When tetragonal ordered Al0.5Ga0.5N in P4/mmm, No. 123 is calculated with PBEsol, the V/N is 8.9 Å³ per atom.
We ran PBE+D3(BJ) on rhombohedral ordered Al1.5Ga0.5O3 in R-3, No. 148 (R-3 ordering, 50% unlike pairs) (remark: doubtful: it includes the strain energy of another functional's geometry) and found that its enthalpy of formation is -2.74 eV per atom.